hexagonal C(0001) grown on palmierite-type Ba3P2O8(0001); r2SCAN+rVV10 (remark: this method failed a lab check: work of separation); ideal work of separation (W_sep) 0.343 J/m²
amorphous SiO2/HfO2 with an oxide layer of 75% Y and 25% B; r²SCAN (remark: a learned potential made the glass); ΔVth -0.289 V; added thickness 2.43 Å; energy difference ΔE per cation relative to the parent oxide crystal -0.055 eV